amorphous InGaZnO$_4$ generated with a cooling rate of 270 K/ps, O atom (bonded to 3 In and 1 Zn at 2.01 to 2.19 Å), defect-free, melt-quenched sample 3 by HSE06 on r2SCAN geometries (remark: such values missed their lab check; a learned potential made the glass; the sign means little, as η is near 1) → ¹⁷O quadrupole coupling constant (C_Q) -2.69 MHz